DFT results

GGA-PBEsol run on Mg migration along the Σ5 (210)[001] symmetric tilt grain boundary in fcc Al (remark: the same calculation in r2SCAN missed its lab check) finished: E_seg relative to the most stable bulk Al site (negative = bound) = -0.34 eV